DFT results

Crystal & Symmetry & Theory & Mean atomic volume [Å³/atom] \\
\hline
SbFe$_{3}$O$_{6}$ & R3 & GGA-PBEsol & 11 \\